At the r²SCAN level, a Zn atom (bonded to 4 O; 2.37 Å from the defect) at an O vacancy holding two H (charge +2; as one H on metal and a hydroxyl; the missing O was bonded to 1 In, 1 Ga and 1 Zn; nearest metals Ga at 1.8 Å, In at 2.4 Å, Zn at 2.5 Å, Zn at 3.0 Å and Ga at 3.6 Å) in am-InGaZnO4 (remark: not checked against measurements; a learned potential made the glass; without the cell's charged background, about 0.2 eV higher per unit of positive charge; with the core hole its sign may differ) shows an initial-state Zn 1s core-level shift (CLS) from the mean Zn binding energy in the defect-free film of 0.71 eV and an initial-state ΔBE(Zn 1s) vs. the same atom without the defect of 0.92 eV.